First-principles data

r²SCAN+U shifted to the HSE06 gap predicts that monoclinic Pb₂VO(AsO₄)₂ (P2₁/c) has a RI (long-wavelength limit) of 2.06, an ε∞ of 4.23, an index of refraction n for 589 nm light of 2.11, a long-wavelength Δn of 0.070, a refractive-index anisotropy at 589 nm of 0.078 and an absorption threshold for vertical transitions at α = 1 μm⁻¹ of 4.13 eV.
DFT-r2SCAN gives Pb5MgTi2Nb2O15 (Cm) an average Bader volume per Pb atom of 19.8 Å³, an average Bader volume per Mg atom of 4.7 Å³, an average Bader volume per Ti atom of 7.1 Å³, an average Bader volume per Nb atom of 9.0 Å³ and an average Bader volume per O atom of 12.9 Å³.
DFT-r2SCAN predicts that monoclinic Y₅Pt₂ (C2/c) has a C11 of 77.8 GPa, a C12 of 51.3 GPa, a C13 of 47.6 GPa, a C22 of 97.2 GPa, a C23 of 54.6 GPa and a C33 of 104 GPa.
DFT-r2SCAN gives hexagonal Yb₂Pb (P6₃/mmc) a K0 of 41 GPa.
DFT-r2SCAN gives monoclinic La₃Pd₂Ge₇ (P2/m) an atomic volume of 21.4 A^3/atom.
r²SCAN+rVV10 gives orthorhombic Na₃BaYb₂BiSb₂ (Amm2) a Ba 5p electron count per atom (filled states) of 6.0, an occupied Ba 5p band center relative to the Fermi level of -14.53 eV, an Yb 5d electron count per atom (filled states) of 1.5, an Yb 4f electron count per atom (filled states) of 13.9, an occupied Yb 4f band center relative to the Fermi level of -0.10 eV and a Bi 6s electron count per atom (filled states) of 1.7.
DFT-r2SCAN predicts that tetragonal Ag₂Ga₂Bi (I4/mmm) has an Ag 4d projected DOS at the Fermi level (states/eV per Ag atom) of 0.072, a Ga 4s projected DOS at the Fermi level (states/eV per Ga atom) of 0.12, a Ga 4p projected DOS at the Fermi level (states/eV per Ga atom) of 0.33, a Bi 6s projected DOS at the Fermi level (states/eV per Bi atom) of 0.033 and a Bi 6p projected DOS at the Fermi level (states/eV per Bi atom) of 0.64.
r²SCAN+rVV10 shifted to the HSE06 gap gives tetragonal Cs₂Mg₂BiP (P4mm) a refractive index perpendicular to the c axis at 589 nm of 3.12 and a refractive index nc at 589 nm of 3.05.